Neutral F$_{\mathrm{i}}$ in Ba$_2$ZrTiO$_6$ (Fm-3m) (relative to the pure elements, supercell of 30 atoms) was studied in HSE06 (remark: doubtful: it includes the strain energy of another functional's geometry), where its defect formation energy equals 0.67 eV. A neutral Sr vacancy in SrLa2InN (P4/mmm) (30-atom cell, from the pure elements) was studied in r²SCAN+D3(BJ)-ATM, where its defect formation energy equals 2.07 eV.